1. ruthenium aluminide (Pm$\bar{3}$m, cubic), Mn diffusing by the vacancy mechanism, on Ru's site, paired with a vacancy of Ru: PBEsol on r2SCAN geometries (remark: not checked against measurements; an upper bound; activation energies built on it missed their lab check) E$_m$ (3D) 2.36 eV, highest transition-state energy among the impurity hops, referenced to the ground-state impurity–vacancy complex 2.30 eV
2. diffusion of the pair of substitutional O and a vacancy on N sites in bulk rock-salt TiN: r2SCAN (remark: not checked against measurements) migration energy 3.41 eV
3. diffusion of the B interstitial or interstitialcy along the Σ5 (210)[001] symmetric tilt grain boundary in diamond-cubic Si, charge 0: r2SCAN (remark: not checked against measurements) diffusion barrier along [001] 1.06 eV, diffusion barrier along [1$\bar{2}$0] 1.09 eV, lowest-direction migration energy relative to bulk 0.79 eV, migration barrier in the easiest direction minus the bulk's, plus the segregation energy -0.38 eV
4. C-type yttrium(III) oxide, migration of the As interstitial, path: the lowest for long-range travel, charge -1: r2SCAN (remark: not checked against measurements) migration barrier 1.14 eV